Within r2SCAN+rVV10, tetragonal Sc1 Te5 Y4 (I4/mmm, #139) is found to have a modulus of rigidity of 28.6 GPa, a Young's modulus of 75.1 GPa, a negative ratio of transverse to axial strain of 0.31, a volumetric mass density of 6.11 g/cm³, a B of 66.3 GPa and an elastic anisotropy (universal index) of 1.8.
Within r2SCAN, ScMnNiGe2 (I-4m2) is found to have a modulus of rigidity of 50.3 GPa, a Young's modulus of 132 GPa, a negative ratio of transverse to axial strain of 0.31, a volumetric mass density of 6.40 g/cm³, a B of 114 GPa and an elastic anisotropy (universal index) of 0.07.